First-principles data

compound & system & method & remark & ionization potential E_vac − E_VBM at the positively polarized surface [eV] & ionization energy of the negative polar surface [eV] & electron affinity (positive polarization face) [eV] & Eea (negatively polarised face) [eV] & calculated band-gap energy (counting any surface states) [eV] \\
\hline
free-standing (101) slab of polar orthorhombic (Pca21) Hf0.5Zr0.5O2 with 12 cation layers & polar axis: c, ordering: alternate Hf and Zr planes, cell area: 37 Å², adsorbed per face: 3 H2O/cell, positive-to-negative face transfer: 1 H⁺/cell & one-shot HSE06 on r²SCAN+rVV10 orbitals and geometries & not checked against measurements; some molecules are loosely bound and turn easily; sensitive to the arrangement of H; the k-mesh can miss a band edge & 6.29 & 6.46 & 0.88 & 1.04 & 5.41 \\
free-standing (101) slab of polar orthorhombic (Pca21) ZrO2 with 8 cation layers & polar c axis, -3% in-plane biaxial strain, unpassivated, face labels refer to the polarization before relaxation & one-shot HSE06 on r²SCAN+rVV10 orbitals and geometries & not checked against measurements; the film left that phase as it relaxed, and what it became depends on the search; the k-mesh can miss a band edge & 6.84 & 6.84 & 2.24 & 2.24 & 4.60 \\